Computed values

hexagonal CuIn₂GeO₆ (#187), +2.4% biaxial strain in (0001), no Poisson relaxation / CHGNet 0.3.0 (machine-learned potential) / strain-induced change in total energy: 13.10 meV/atom / mean in-plane stress (negative in compression): 6.596 GPa